PET-OMat-S (machine-learned potential) run on LaScAl2O6 [I-42m] finished: volume = 10.4 Å^3/atom
SevenNet-0 (machine-learned potential) run on TiRuO4 [P-421m], +0.5% uniaxial strain parallel to [001] finished: strain energy E_s = 0.158 meV/atom, uniaxial stress (tension positive) = 0.892 GPa
PET-OMat-S (machine-learned potential) run on YNi5 [P6/mmm] finished: enthalpy of formation = -0.33 eV atom⁻¹ [experimental value: formation enthalpy -204 kJ/mol, or -0.353 eV/atom (298 K, aluminium solution calorimetry)]
PBEsol run on GeSi2O6 [C222], (100) plane strained biaxially by +2%, remaining dimensions unchanged (remark: doubtful) finished: shortest Ge nearest-neighbour distance = 1.762 Å, maximum first-shell Ge–neighbour separation r_max = 1.762 Å